Computed values

Q: What does DFT (PBEsol) give for orthorhombic Ga3PBi2 [Imm2]?
A: The unit-cell edge length a is 4.241 Å, the length of lattice vector b is 12.77 Å, the cell length c is 6.039 Å, the ρ is 6.681 g/cm3, the mean distance to the closest neighbouring atom is 2.489 Å and the shortest interatomic contact is 2.357 Å.

Task: estimate the rev-vdW-DF2 result for a sheet of WMoO6 [Pmn21] (1 layer).
Answer: cleavage energy Ecl 0.29 J/m^2

Task: estimate the DFT (PBE) result for monoclinic Ag2As2S3TeSe2 [Cm].
Answer: average distance d_avg from Te to the 4 nearest atoms 2.776 Å and average distance d_avg from Se to the 4 nearest atoms 2.697 Å

Task: estimate the PW91 result for corundum-type Ga2O3(0001) surface (9.1 Å film) (remark: doubtful: it includes the strain energy of another functional's geometry).
Answer: E_surf 1.19 J/m^2